Calculations on a sheet of In2Sb2Se3Te3 (P1) (2 layers) with rVV10 yield a mean distance to the nearest neighbour of 2.898 Å, a height between the outermost atoms of 17.09 Å and a mean spacing of the layers of 9.870 Å.
With DFT-HSE06, we obtain for Pb2FeTaO6(100) surface (I4/m) (8.4 Å thin film) (remark: not the ground state) a surface energy of 0.99 J/m².
Calculations on neutral Pt on the Ni site in CoPtNi2Al4 (I4/mmm) (periodic cell with 32 atoms) with SCAN+rVV10 yield a density of states within about 0.4 eV of the Fermi level of 0.315 states/eV per atom, a spin polarisation near the Fermi level of -1.10 %, a net spin moment of the cell of 6.37 μB and a largest spin moment on one atom of 1.401 μB.
With DFT-r2SCAN, we obtain for Co3NiCu2 (Pm) a longitudinal speed of sound in a polycrystal of 5.526 km/s, a transverse speed of sound in a polycrystal of 2.775 km/s and an elastic Debye temperature of 416.3 K.